Calculations on the reaction SiClI2* → SiClI* + I* on Si-terminated ZrSi2(021) (axes c < a < b) with RPBE//rev-vdW-DF2 yield an activation barrier relative to the adsorbed reactant of 0.25 eV. With optB88-vdW//rev-vdW-DF2, we obtain for the bond-breaking step that turns adsorbed Co(C2H5)Cl into adsorbed Co(C2H4)Cl plus hydrogen adatom on Al/Co-terminated CoAl(110) (remark: the same calculation in rev-vdW-DF2 missed its lab check; the program warned about an electronic state; the barrier may be too low, as DFT didn't follow the whole path) an activation barrier relative to the adsorbed reactant of 0.58 eV. Calculations on the reaction cyclo[CH(O)CHCHCHCHCH]* → C6H6* + O* on Mo(111) with rev-vdW-DF2 (remark: this method missed its lab check) yield an activation barrier relative to the adsorbed reactant of 0.25 eV. With optB88-vdW//rev-vdW-DF2, we obtain for the reaction Mo((CH3)3CN)* → Mo(CH3C(CH2)(CH3)N)* + H* on Si-terminated Mo5Si3(110) (remark: the same calculation in rev-vdW-DF2 missed its lab check) an activation barrier relative to the adsorbed reactant of 2.14 eV. Calculations on the surface reaction CHCHCHCCCHO_ads → CCHCHCCCHO_ads + H_ads on single-crystal Ir(211) with rev-vdW-DF2 (remark: this method missed its lab check) yield an activation barrier relative to the adsorbed reactant of 0.60 eV. Calculations on the surface reaction BH2OH_ads → BH2_ads + OH_ads over W(110) with rev-vdW-DF2 (remark: this method missed its lab check) yield an activation barrier relative to the adsorbed reactant of 0.67 eV and an apparent activation energy relative to the gas-phase reactant of -1.67 eV. With r2SCAN+rVV10//rev-vdW-DF2, we obtain for the surface reaction CH3CHNHCH3_ads → CH3CNHCH3_ads + H_ads on single-crystal Ru(10-15) (remark: the same calculation in rev-vdW-DF2 missed its lab check) an activation barrier relative to the adsorbed reactant of 0.55 eV. Calculations on the reaction Al(C2H5)(dmap)* → Al(dmap)* + C2H5* on Al-terminated θ-CuAl2(001) (dmap: 1-dimethylamino-2-propoxide) with optB88-vdW//rev-vdW-DF2 (remark: the same calculation in rev-vdW-DF2 missed its lab check) yield an activation barrier relative to the adsorbed reactant of 0.59 eV. With r2SCAN+rVV10//rev-vdW-DF2, we obtain for the reaction Rh(acac)(CO)2* → Rh(CO)2* + acac* on Rh(111) precovered with 23.5 B per nm² (1.57 nm² cell, acac: acetylacetonate) (remark: the same calculation in rev-vdW-DF2 missed its lab check on clean surfaces' barriers; the surface itself rearranges; the layer has a lower arrangement that the search missed; the saddle has no imaginary mode on a rigid slab; the search may have missed a lower arrangement of the layer; the slab's lower magnetic state isn't used) an activation barrier relative to the adsorbed reactant of 2.32 eV. With r2SCAN+rVV10//rev-vdW-DF2, we obtain for the reaction CH3NC(CH2)NCH2* → CH3NCCH2* + CH2N* on Si-terminated MnP-type RhSi(011) (axes b < a < c) (remark: the same calculation in rev-vdW-DF2 missed its lab check) an activation barrier relative to the adsorbed reactant of 0.96 eV. With RPBE//rev-vdW-DF2, we obtain for the surface reaction CH3N(CH)CH2CN(CH3)CH3_ads → CH3N(C)CH2CN(CH3)CH3_ads + H_ads on single-crystal Ni(111) an activation barrier relative to the adsorbed reactant of 0.24 eV. Calculations on the reaction AlH(N(CH3)2)* → Al(N(CH3)2)* + H* on Al-terminated RuAl(100) with r2SCAN+rVV10//rev-vdW-DF2 (remark: the same calculation in rev-vdW-DF2 missed its lab check) yield an activation barrier relative to the adsorbed reactant of 1.20 eV. With r2SCAN+rVV10//rev-vdW-DF2, we obtain for the reaction Ti(CH3NCH2)(N(CH3)2)* → Ti(N(CH3)2)* + CH3NCH2* on N/Ti-terminated TiN(100) (remark: the same calculation in rev-vdW-DF2 missed its lab check; the top lies below the separated reactants or products) an activation barrier relative to the adsorbed reactant of 2.22 eV. Calculations on the surface reaction CH2C(CH2)N_ads → CH2CN_ads + CH2_ads over Cu(111) with RPBE//rev-vdW-DF2 yield an activation barrier relative to the adsorbed reactant of 1.28 eV. With r2SCAN+rVV10//rev-vdW-DF2, we obtain for the reaction CH3NH* → CH3* + NH* on Al/Rh-terminated RhAl(110) (remark: the same calculation in rev-vdW-DF2 missed its lab check) an activation barrier relative to the adsorbed reactant of 1.71 eV. Calculations on the reaction SiCl4* → SiCl3* + Cl* on Si-terminated PtSi(011) (axes b < a < c) precovered with 15.8 Si per nm² (1.58 nm² cell) with optB88-vdW//rev-vdW-DF2 (remark: the same calculation in rev-vdW-DF2 missed its lab check on clean surfaces' barriers; the search may have missed a lower arrangement of the layer) yield an activation barrier relative to the adsorbed reactant of 0.58 eV, an apparent activation energy relative to the gas-phase reactant of 0.02 eV and a ΔETS relative to the clean surface (gas-phase reference for both) of -0.01 eV. With rev-vdW-DF2, we obtain for the elementary step SiF3CH3* + * → CH3* + SiF3* on Si-terminated CoSi2(111) (remark: this method missed its lab check) an activation barrier relative to the adsorbed reactant of 2.06 eV and an apparent activation energy relative to the gas-phase reactant of 1.78 eV. Calculations on the reaction Al(CH3CH(CH2)CH3)3Br* → Al(CH3CH(CH2)CH3)2Br* + CH3CH(CH2)CH3* on Al-terminated Al3Ti(110) with optB88-vdW//rev-vdW-DF2 (remark: the same calculation in rev-vdW-DF2 missed its lab check; only an estimate, as no saddle converged) yield an activation barrier relative to the adsorbed reactant of 0.43 eV. With r2SCAN+rVV10//rev-vdW-DF2, we obtain for SiBr2I2* → SiBrI2* + Br* on the Si-terminated C54-TiSi2(111) surface (remark: the same calculation in rev-vdW-DF2 missed its lab check; the path may rise further; only an estimate, as no saddle converged; further bonds break past the saddle) an activation barrier relative to the adsorbed reactant of 0.55 eV and an apparent activation energy relative to the gas-phase reactant of -0.09 eV. With optB88-vdW//rev-vdW-DF2, we obtain for the reaction CpH* → (Cp)* + H* on Al-terminated γ-TiAl(110) (remark: the same calculation in rev-vdW-DF2 missed its lab check) an activation barrier relative to the adsorbed reactant of 0.75 eV and an apparent activation energy relative to the gas-phase reactant of 0.06 eV. With r2SCAN+rVV10//rev-vdW-DF2, we obtain for the bond-breaking step that turns adsorbed Co(CH2CHCH2) into adsorbed Co(CH2CHCH) plus hydrogen adatom on Co/Si-terminated CoSi(100) (remark: the same calculation in rev-vdW-DF2 missed its lab check; the energy of spin polarization is rev-vdW-DF2's; the slab's lower magnetic state isn't used) an activation barrier relative to the adsorbed reactant of 0.72 eV. With r2SCAN+rVV10//rev-vdW-DF2, we obtain for cyclo[CH(SiCl)CHCHCHCH]* ⟶ (Cp)* + SiCl* on NbSi2(10-12) with Si termination (remark: the same calculation in rev-vdW-DF2 missed its lab check; the barrier may be too low, as DFT didn't follow the whole path) an activation barrier relative to the adsorbed reactant of 0.54 eV. With r2SCAN+rVV10//rev-vdW-DF2, we obtain for Al/Sc-terminated Al3Sc(111): Al(Me-amd)(C2H5)2* -> Al(C2H5)2* + Me-amd* (Me-amd: N,N'-dimethylacetamidinate) (remark: the same calculation in rev-vdW-DF2 missed its lab check) an activation barrier relative to the adsorbed reactant of 0.23 eV and an apparent activation energy relative to the gas-phase reactant of -1.26 eV. Calculations on the splitting of adsorbed CH2NH2 into adsorbed CH2NH and one hydrogen adatom on the nitrogen-terminated (10-11) plane of epsilon-phase TaN with r2SCAN+rVV10//rev-vdW-DF2 (remark: the same calculation in rev-vdW-DF2 missed its lab check) yield an activation barrier relative to the adsorbed reactant of 0.92 eV. Calculations on cleavage of oxygen from surface-bound MoOCl3, with MoCl3 and O both staying adsorbed, on tetragonal MoSi2(112) terminated by silicon with r2SCAN+rVV10//rev-vdW-DF2 (remark: the same calculation in rev-vdW-DF2 missed its lab check; the saddle has no imaginary mode on a rigid slab; it probably has a faster way to split) yield an activation barrier relative to the adsorbed reactant of 0.70 eV and an apparent activation energy relative to the gas-phase reactant of -2.67 eV. With RPBE//rev-vdW-DF2, we obtain for the reaction MoH(Cp)* → MoH* + (Cp)* on Mo/N-terminated β-Mo2N(001) (remark: only an estimate, as no saddle converged) an activation barrier relative to the adsorbed reactant of 1.96 eV. With RPBE//rev-vdW-DF2, we obtain for the bond-breaking step that turns adsorbed CH3C(CH3)NC(CH3)N into adsorbed CH3C(CH2)NC(CH3)N plus hydrogen adatom on Al/Ni-terminated NiAl(110) an activation barrier relative to the adsorbed reactant of 0.84 eV. With r2SCAN+rVV10//rev-vdW-DF2, we obtain for the reaction SiI2OC(CH3)(CHC(CH3)(O))* → SiIOC(CH3)(CHC(CH3)(O))* + I* on Si-terminated IrSi(011) (axes b < a < c) (remark: the same calculation in rev-vdW-DF2 missed its lab check) an activation barrier relative to the adsorbed reactant of 0.21 eV. Calculations on the reaction Al(CH3CH(CH2)CH3)2(CH3)* → Al(CH3CH(CH2)CH3)2* + CH3* on Al-terminated Al3Ta(110) with RPBE//rev-vdW-DF2 (remark: a bond is so stretched that an adsorbate may be little more than its pieces) yield an activation barrier relative to the adsorbed reactant of 0.41 eV.